Computed values

| formula | symmetry | system | functional | moles of Mg atoms taken up per mole of host formula units |
|---|---|---|---|---|
| V2MnO7 | #5 | element: Mg | the filling of voids (a learned potential's choice of filling) | 1 |